Calculated properties

r²SCAN run on substitutional C on the Si site near the Si3N4 surface covered with SiO2, interface 2, depth 1.8 Å into a-SiO2, CN(N) = 1, CN(O) = 3 (remark: one site in one model; includes a wider rearrangement of the stack; its depth differs with its charge; the same calculation in HSE06 missed its lab check) finished: (0/-2) charge transition level above the a-Si3N4 VBM = 3.54 eV